According to r2SCAN+rVV10, MoSb₂O₆ in #2 has an integrated infrared intensity per unit volume over the 770–1250 cm⁻¹ region of 0.31 km/mol per Å³.